First-principles data

- freestanding Hf0.5Zr0.5O2 membrane with (-111) faces and 6 cation layers, derived from the monoclinic P21/c polymorph, Hf and Zr in alternate planes, 2×1 cell, bare, doped with 2 Y for Hf and 1 O vacancy per 88 Å² cell, dopants in the middle layers: r2SCAN+rVV10 (remark: not checked against measurements) avg. effective CN of Y 6.3, mean Y–ligand bond length 2.250 Å, average Bader charge of Y 2.23 e, nearest-neighbor Y–Y distance 3.51 Å, separation of the closest Y–V_O pair 2.03 Å, average change in the vectors between bonded atoms far from any dopant 0.02 Å